Pt4Si in P4/nmm, (001) surface, ending in half a plane of Si over 2 Pt; DFT-r2SCAN; work function Φ: 5.11 eV